1. HCOOH* → HCOO* + H* on Ru(0001) precovered with 9.8 CO/nm², in-plane cell area 1.02 nm²: rev-vdW-DF2 (remark: this method missed its lab check on clean surfaces' barriers) intrinsic activation energy of the surface step, from the adsorbed reactant 0.80 eV, Ea,rev (from separately adsorbed products) 1.22 eV, ΔΔE_TS (covered − clean, each vs. gas phase) 0.13 eV
2. bond scission of adsorbed SiHF that gives SiH* and F* on molybdenum (111): r2SCAN+rVV10//rev-vdW-DF2 (remark: the same calculation in rev-vdW-DF2 missed its lab check) intrinsic activation energy of the surface step, from the adsorbed reactant 0.26 eV